Calculated properties

Task: estimate the PBEsol ΔSCF on r2SCAN geometries result for Hf on the La site neighboring Al on the La site (Hf_La–Al_La) in hexagonal La₂O₃ (#164) (charge -1, atom: O with 1 Al at 1.77 Å, 1 Hf at 2.34 Å and 2 La at 2.48 to 2.49 Å, 1.8 Å from the defect) (remark: such values missed their lab check).
Answer: O 1s BE shift referenced to the same crystallographic site in the pristine host 0.48 eV and O 1s core-level shift with respect to the site-averaged pristine bulk value 0.61 eV

Task: estimate the HISS result for an As vacancy near the interface of pseudomorphic Al0.25Ga0.75As on GaAs(001) (3.5 Å into the GaAs from interface 1, at a site bonded to 4 Ga) (remark: one site in one model; the defect moves or rebonds away from this site; not converged with the cell's size; the same calculation in HSE06 missed its lab check).
Answer: spacing of the (q/q−1) and (q+1/q) charge transition levels, U_eff = ε(q/q−1) − ε(q+1/q), at q = -1 0.34 eV and spacing of the (q/q−1) and (q+1/q) charge transition levels, U_eff = ε(q/q−1) − ε(q+1/q), at q = -2 -0.45 eV

Q: What does r2SCAN+rVV10//rev-vdW-DF2 give for NH₃(ads) on Ir(100) (remark: the same calculation in rev-vdW-DF2 missed its lab check on binding energies)?
A: The Gibbs free energy change on adsorption (harmonic) at 200 °C and 10 Pa is -0.42 eV, the Gibbs free energy change on adsorption (harmonic) at 300 °C and 10 Pa is -0.20 eV and the Gibbs free energy change on adsorption (harmonic) at 400 °C and 10 Pa is 0.02 eV.

Q: What does r2SCAN on HSE06 geometries give for Ti on the Hf site neighboring Sc on the Hf site (Ti_Hf–Sc_Hf) in o-HfO₂ (#29) (charge 0, spin 1/2, about C1 symmetry, nucleus: Sc with 7 O at 2.05 to 2.38 Å, part of the defect, 2.38 Å from the atom with the most spin) (remark: transition-metal guests' couplings missed their lab check; a lower, rearranged state exists; the electron may be partly the host's own)?
A: The Fermi contact hyperfine coupling of ⁴⁵Sc is -7.71 MHz and the ⁴⁵Sc dipolar hyperfine coupling constant T (A_∥ = a_iso + 2T) is 0.69 MHz.

Task: estimate the hybrid DFT (HSE06) result for a Be-vacancy complex (V_C–Be_C) in C (#227) (in its lowest form at each charge).
Answer: change in charged-state formation energy at E_F = VBM, q = -2, hydrostatic ΔV/V = -1.5% 71 meV, change in charged-state formation energy at E_F = VBM, q = -2, hydrostatic ΔV/V = +1.5% -87 meV, formation energy relative to the unstrained crystal at -2% biaxial strain in the (001) plane, most stable orientation, defect charge -2, Fermi energy at the valence band edge -198 meV, formation energy relative to the unstrained crystal at +2% biaxial strain in the (001) plane, most stable orientation, defect charge -2, Fermi energy at the valence band edge -779 meV, formation energy at -1% strain under [110] uniaxial stress relative to the unstrained crystal, charge state -2, energetically most favourable orientation, Fermi level at the valence band maximum -164 meV and formation energy at +1% strain under [110] uniaxial stress relative to the unstrained crystal, charge state -2, energetically most favourable orientation, Fermi level at the valence band maximum -270 meV

Task: estimate the DD-r2SCAN result for Si on the Ga site neighboring Mg on the Ga site (Si_Ga–Mg_Ga) in β-Ga₂O₃ (in its lowest form at each charge) (remark: not checked against measurements).
Answer: relaxation volume for q = +1, E_F at the VBM -0.5 Å^3 and ΔV_rel (q = +1, E_F = E_C) 6.7 Å^3

Q: What does r2SCAN-D4//ωB97X-D3(BJ) give for the exchange reaction WO(CH₃)Cl₃(g) + Al(CH₃)₃(g) → WO(CH₃)₂Cl₂(g) + Al(CH₃)₂Cl(g) (remark: not checked against measurements; DFT didn't confirm the whole path)?
A: The enthalpy of the singlet transition state for step 2 of 2 relative to the separated reactants at 298 K is -24.8 kJ/mol.

Task: estimate the DFT (r2SCAN) result for Ni_Sc at the Al₃Sc(111)/α-quartz SiO₂(0001) coincidence interface with O-terminated SiO₂ (one solute atom per 0.87 nm², matched at 3:4 surface cells, rotated by 30°, SiO2 strained by 1.7% and 1.7%) (remark: this method missed its lab check; an idealized interface, with no sites tried inside the SiO2; the partner has distorted; a lower structure may exist; the conductor would break within itself first; the fracture surfaces are metastable; the bare oxygen-rich face may have a lower form).
Answer: Rice-Wang change in work of separation per solute atom, solute on the Al₃Sc fracture surface (negative if embrittling) -0.41 eV and areal change in work of separation caused by the solute (negative if embrittling), solute on the Al₃Sc fracture surface -0.08 J/m²

Task: estimate the DFT (r2SCAN) result for a Ga atom (bonded to 5 O; 3.38 Å from the defect) at interstitial H (charge -1; as H on metal; nearest metals Ga at 1.5 Å, In at 2.3 Å, Ga at 3.2 Å, In at 3.3 Å and Ga at 3.3 Å) in amorphous In-Ga oxide (In:Ga = 1:1) (remark: such values missed their lab check; a learned potential made the glass; usually not the lowest form at this charge; the sign means little, as η is near 1).
Answer: C_Q(⁷¹Ga) -14.9 MHz and EFG tensor asymmetry 0.90

Q: What does r2SCAN with half a core hole give for an O atom (neighbours Zn at 1.97 Å (which has 4 O), In at 2.18 Å (5 O), In at 2.20 Å (6 O), In at 2.25 Å (6 O)) in a-InGaZnO (In:Ga:Zn = 5:1:3) (defect-free, quenched sample 5, 1 eV broadening, energy scale calibrated to ZnO's measured peak) (remark: such values missed their lab check; a learned potential made the glass)?
A: The oxygen K-edge XAS onset (0.25 Mb cross-section threshold) is 531.66 eV, the center of mass of the O K-edge XAS spectrum between 528 and 548 eV is 538.35 eV, the O K-edge XANES peak energy (peak 1 of 3) is 534.0 eV, the O K-edge absorption peak energy (2nd of 3 peaks) is 537.9 eV and the O K-edge photoabsorption peak location (no. 3 of 3) is 539.1 eV.

Task: estimate the LC-ωPBE-D3(BJ)/SMD//B3LYP-D4 result for the aqueous cleavage of the Si-O bond of Si(CH3)2(OH)-OSi(OH)3 (a cluster model of a low-k organosilicate) by HF2⁻ with NH4⁺ (3 further explicit waters, etchant at 1 mol/L, its parts already together, associative path) (remark: this method missed its lab check; the change with temperature is unreliable).
Answer: decadic logarithm of the Eyring–Polanyi rate per bond in s⁻¹ at 80 °C with the pre-formed etchant complex at 1 mol dm⁻³ 0.3

Q: What does LAK on r2SCAN geometries give for an O atom (bonded to 1 In and 3 Zn; 3.44 Å from the defect) at an O vacancy (charge +2; the missing O was bonded to 2 Ga and 2 Zn; nearest metals Ga at 2.1 Å, Zn at 2.2 Å, Zn at 2.4 Å, Ga at 2.4 Å and Zn at 3.2 Å) in a-InGaZnO (In:Ga:Zn = 2:1:3) (remark: such values missed their lab check; a learned potential made the glass; the sign means little, as η is near 1)?
A: The ¹⁷O quadrupole coupling C_Q (eQV_zz/h) is 1.15 MHz.

Q: What does DFT (r2SCAN) give for an O atom (bonded to 4 Zn; 3.17 Å from the defect) at an O vacancy (charge +2; the missing O was bonded to 1 In and 3 Zn; nearest metals Zn at 2.3 Å, In at 2.4 Å, Zn at 2.8 Å, Zn at 2.9 Å and Zn at 3.0 Å) in non-crystalline In-Zn oxide of metal composition In:Zn = 1:2 (remark: such values missed their lab check; a learned potential made the glass)?
A: The ¹⁷O quadrupole coupling C_Q (eQV_zz/h) is 4.95 MHz and the EFG tensor asymmetry is 0.46.

Task: estimate the LAK ΔSCF on r2SCAN geometries result for a Ta atom (bonded to 1 C at 1.95 Å and 4 N at 2.05 to 2.70 Å; bonded to the added C; 0.3 Å outside the electrode's outer plane) at C on O's site (2.2 Å into the monoclinic HfO2(001) from the electrode's outer plane) in a stack of monoclinic HfO2(001) between TaN(001) electrodes (remark: atoms' shifts narrowly missed their lab check; one small model of the interface; the stack has a lower, rebuilt form).
Answer: Ta 4f chemical shift relative to the same atom in the absence of the defect -0.45 eV

Q: What does DFT (r2SCAN) give for GaSb (#216) (in biaxial tension in (111), equal strains in the plane, free along its normal)?
A: The change in volume when biaxially strained by 12% is 19.7 %, the change in volume when biaxially strained by 14% is 23.3 %, the change in volume when biaxially strained by 16% is 26.9 %, the change in volume when biaxially strained by 18% is 30.4 %, the change in volume when biaxially strained by 20% is 33.7 % and the change in volume when biaxially strained by 22% is 37.1 %.

Task: estimate the r2SCAN molecular dynamics result for the recoil ejection of F from the surface of initially bare Mo(100), then modified (added F: 1.3 per nm²) (kick along the outward normal to the F atom, which has 2 F-Mo bonds to the surface and is outermost, 0.79 nm² cell at 0 K, one trajectory after a recoil of 5.767 eV) (remark: the fragment may still share charge with the slab where its flight was stopped).
Answer: normal kinetic energy of the F atom at 7.25 fs 4.79 eV, normal kinetic energy of the F atom at 15.54 fs 3.44 eV, normal kinetic energy of the F atom at 23.63 fs 2.55 eV, normal kinetic energy of the F atom at 35.03 fs 1.83 eV and normal kinetic energy of the F atom at 48.22 fs 1.47 eV

Q: What does HSE06 ΔSCF on r2SCAN geometries give for the B vacancy neighboring Si on the As site (V_B–Si_As) in c-BAs (charge -2, atom: B with 1 Si at 2.02 Å and 3 As at 2.07 to 2.10 Å, 2.0 Å from the defect) (remark: such values missed their lab check, which had only other elements; one k-point can split like atoms by about 0.3 eV)?
A: The B 1s core-level shift (CLS) referenced to the ideal bulk crystal is -1.19 eV.

Q: What does DFT (r2SCAN) give for a freestanding 1.1-nm-thick (100)-oriented thin film of Al₂Au (#225) (7 atomic layers, both faces Al-terminated, 300 K, current along [001]) (remark: not checked against measurements)?
A: The ballistic conductance per unit width at E − E_F = -0.2 eV is 10.6 G₀/nm, the ballistic conductance per unit width at E − E_F = -0.1 eV is 10.8 G₀/nm, the ballistic conductance per unit width at E − E_F = +0.1 eV is 10.5 G₀/nm and the ballistic conductance per unit width at E − E_F = +0.2 eV is 10.3 G₀/nm.

Q: What does LC-ωPBE-D3(BJ)/SMD//B3LYP-D4 give for the reaction in water in which H₂O₂ oxidizes the Si–H bond of SiH(SiH₃)₂–H (a molecular model of silicon) (no further explicit waters, etchant at 1 mol/L, one-step oxidation) (remark: this method missed its lab check)?
A: The activation free energy at 25 °C (largest rise from the reactants or any earlier minimum) is 188.4 kJ/mol and the log10 of the Eyring rate constant per bond (s⁻¹) at 25 °C and 1 M etchant is -20.2.

Task: estimate the transition-state theory on rev-vdW-DF2 result for a single P atom adsorbed on the pristine β-Mo₂N(001) surface (remark: the same calculation in r2SCAN+rVV10 missed its lab check on barriers).
Answer: k_hop per path along the easiest direction (T = 25 °C) 1.1e-23 s⁻¹, k_hop per path along the easiest direction (T = 100 °C) 1.7e-16 s⁻¹, k_hop per path along the easiest direction (T = 250 °C) 2.6e-08 s⁻¹ and k_hop per path along the easiest direction (T = 400 °C) 0.00090 s⁻¹

Task: estimate the r2SCAN+rVV10 result for antipolar orthorhombic (Pbca) HfO2 with Si on 3.12% of the cation sites and Sn on 3.12% of the cation sites (stress-free, one quasi-random Hf30SiSnO64 cell).
Answer: volume per cation 32.68 Å^3

Q: What does DFT-PBEsol give for diffusion of the interstitial O along the Σ5 (210)[001] symmetric tilt grain boundary in L12 Al3Sc (remark: not checked against measurements)?
A: The defect segregation energy with respect to bulk Al₃Sc (negative = bound) is -0.71 eV.

Q: What does HSE06 on r2SCAN geometries give for an O atom (bonded to 2 In and 1 Ga at 1.91 to 2.13 Å) in amorphous In-Ga-Zn oxide (In:Ga:Zn = 3:1:1) (defect-free, quenched sample 5) (remark: such values missed their lab check; a learned potential made the glass)?
A: The ¹⁷O quadrupole coupling C_Q (eQV_zz/h) is 5.83 MHz.

Task: estimate the r2SCAN ΔSCF on r2SCAN+rVV10 geometries result for a surface N atom (bonded to 3 Al, and to B of the adsorbate; level with the adsorbate-free surface's top heavy atom) beside reacted B2H6 (rearranged) on clean AlN(101̄0) (coverage 1.08 per nm²) (remark: its lab check passed, but had no case like this; other products may be lower).
Answer: E_B(N 1s) (adsorbate-free surface E_vac = 0, calibrated to one experimental line) 401.66 eV, N 1s core-level shift with respect to the substrate line 0.55 eV, N 1s XPS shift due to initial-state effects, measured from the substrate's own peak 0.11 eV and screening component of the substrate-referenced nitrogen 1s binding-energy shift 0.44 eV

Q: What does ωB97X-D3(BJ) give for the gas-phase abstraction reaction of CoH(PF₃)₄ with OH to give Co(PF₃)₄ and H₂O?
A: The change in entropy from reactants to products at 298 K and 1 bar is 27.6 J/(mol K) and the change in zero-point energy on reaction is 9.4 kJ/mol.

Q: What does hybrid DFT (HSE06) give for interstitial C in zinc-blende GaAs (F-43m) (net spin 1 μB at charge +1 and 2 μB at charge 0, in a metastable form at charge +1) (remark: the spin is unsure; such barriers missed their lab check, and real ones can be far lower)?
A: The classical barrier to electron trapping by the defect in charge state +1, from configuration-coordinate curves is 1.24 eV, the Marcus-theory energy barrier to electron capture, initial charge +1 is 1.64 eV, the hole capture barrier E_b (classical, CCD, initial charge state q = 0) is 0.02 eV and the Marcus barrier for valence-band hole capture by the 0 charge state is 0.01 eV.

Task: estimate the DFT (r2SCAN) result for an O atom (bonded to 1 In, 1 Ga and 2 Zn; 3.07 Å from the defect) at an O vacancy (charge +2; the missing O was bonded to 1 Ga and 2 Zn; nearest metals Zn at 2.1 Å, Zn at 2.3 Å, Ga at 2.9 Å, Zn at 3.1 Å and Zn at 3.2 Å) in amorphous In-Ga-Zn oxide (In:Ga:Zn = 1:1:4) (remark: such values missed their lab check; a learned potential made the glass).
Answer: ¹⁷O quadrupole coupling C_Q (eQV_zz/h) 4.23 MHz and EFG tensor asymmetry 0.24

Task: estimate the PBEsol on HSE06 geometries result for the P vacancy neighboring Mg on the Ga site (V_P–Mg_Ga) in GaP (charge -1, spin 1/2, about Cs symmetry, nucleus: P with 4 Ga at 2.36 to 2.41 Å, 2.41 Å from the atom with the most spin) (remark: the isotropic part lacks core polarization; in a test radical the isotropic part was over 25% off the all-electron value).
Answer: A_iso(³¹P) 63.6 MHz and axial hyperfine parameter b of phosphorus-31 (with A∥ = a + 2b) 7.32 MHz

Q: What does HSE06 on r2SCAN geometries give for a Ga atom (bonded to 4 O; 2.80 Å from the defect) at interstitial H (charge -1; as a hydroxyl; nearest metals In at 2.6 Å, In at 2.6 Å, Ga at 2.8 Å, Ga at 2.9 Å and In at 2.9 Å) in non-crystalline In-Ga oxide of metal composition In:Ga = 2:1 (remark: such values missed their lab check; a learned potential made the glass; it may ionize in a larger cell; metals trap two of the electrons, and in HSE06 such forms are almost never as stable as charge +1; includes a lasting rearrangement of the glass)?
A: The C_Q(⁷¹Ga) is -12.2 MHz.

Q: What does harmonic transition-state theory on r2SCAN+rVV10//rev-vdW-DF2 give for the reaction Ni(tmeda)* → Ni(CH3N(CH2)CH2CH2N(CH3)CH3)* + H* on Al-terminated Ni2Al3(10-11) (tmeda: tetramethylethylenediamine) (remark: the same calculation in rev-vdW-DF2 missed its lab check on barriers)?
A: The log10 of the forward rate constant in s⁻¹ at 200 °C is -1.2, the log10 of the forward rate constant in s⁻¹ at 300 °C is 1.2, the log10 of the forward rate constant in s⁻¹ at 400 °C is 2.9 and the log10 of the site-normalized backward rate constant in s⁻¹ at unit coverages, 300 °C is -2.0.

Task: estimate the r2SCAN+rVV10 on rev-vdW-DF2 geometries result for an ordered monolayer of the aminosilane C15H33NSi (O-H* + R-SiMe2(NMe2) → O-SiMe2R* + HNMe2, R = undec-10-enyl) on OH-terminated 4H-SiC(0001), one OH per outermost Si atom (remark: this kind of calculation missed its lab check; on the hexagonally stacked one of this polytype's two terraces; at one density or more, the reference surface relaxed to a lower form).
Answer: coverage Γ of lowest E per molecule (tested at 2.04, 2.44 and 3.05) 2.04 molecules/nm²

Task: estimate the RPBE//rev-vdW-DF2 result for the reaction Ru(hfac)2(CO)2(g) + Al(CH3)3(g) → Ru(s) + Al(hfac)(CH3)2(g) + Hhfac(g) + 1/2 C2H4(g) + 2 CO(g) (Hhfac: hexafluoroacetylacetone (enol), hfac: hexafluoroacetylacetonate) (remark: this method missed its lab check, putting depositions too far uphill).
Answer: electronic energy of reaction 0.19 eV, Gibbs free energy of reaction at 200 °C and 1 bar partial pressure of each gas -1.84 eV, Gibbs free energy of reaction at 300 °C and 1 bar partial pressure of each gas -2.23 eV and Gibbs free energy of reaction at 400 °C and 1 bar partial pressure of each gas -2.62 eV